Computed values

Q: What does r2SCAN meta-GGA give for orthorhombic NiScSi in #62?
A: The surface energy γ of the lowest-energy face in its most stable termination is 1.51 J/m2 and the WF of the most easily formed facet in its most stable termination is 3.34 eV.

Q: What does r2SCAN meta-GGA give for Y2Pt3Cu in P63/mmc?
A: The bulk modulus is 156 GPa.

Measurements on NbSi2 (P6222) find a formation enthalpy of -32.1 kcal/mol (298 K).
Task: estimate the DFT-LDA result for C40 niobium disilicide in #180.
Answer: ΔE_f -0.6 eV per atom

Q: What does r²SCAN+rVV10 give for monoclinic Br2GdI in #12?
A: The magnetic moment is 0.0 μ_B/atom.

Q: What does HSE06 hybrid DFT give for triclinic Ag4Hg3Se9Sn2 in #1?
A: The theoretical band gap is 0.8 eV.

Task: estimate the r2SCAN meta-GGA result for WTc2Ru5 in Amm2.
Answer: G 182 GPa and Young's modulus 462 GPa

Task: estimate the r²SCAN+rVV10 result for hexagonal perovskite barium nickelate.
Answer: ρ_calc 6.23 g cm⁻³, energy above the convex hull of competing phases -111 meV atom⁻¹ and cohesive energy E_c 5.14 eV per atom

Q: What does r2SCAN meta-GGA give for rhombohedral Ge2PdRb6 (0001) in #166?
A: The surface energy σ is 0.1 J/m2.

Q: What does r²SCAN+rVV10 give for monoclinic AgInSe3Zn in #8?
A: The ρ_calc is 5.64 g cm⁻³, the energy above the convex hull of competing phases is 18 meV atom⁻¹ and the cohesive energy E_c is 3.19 eV per atom.

Task: estimate the r2SCAN meta-GGA result for orthorhombic Nb2O4Sr in #57 (remark: no self-trapped carrier was found).
Answer: self-trapping energy of the electron polaron 0.00 eV

Task: estimate the r2SCAN meta-GGA result for orthorhombic MoSc2 in #63.
Answer: G 21 GPa and Young's modulus 57 GPa

As measured, FeSi2 (Cmce) has a band gap of 0.85 eV (β, direct).
Q: What does HSE06 hybrid DFT give for β-iron disilicide?
A: The theoretical band gap is 1.6 eV.